Simulation summary

PBEsol on r2SCAN geometries gives the recoil ejection of O from the surface of monoclinic HfO$_2$(001) after hydroxylation, with 7.6 bridging OH per nm² (kick along the outward normal to the O atom, which has 3 O-Hf bonds to the surface and lies 2.22 Å below the highest atom, 1.06 nm² cell at 0 K) (remark: not checked against measurements) a frozen-atom removal energy (to take neutral O far away with every atom frozen) of 10.13 eV.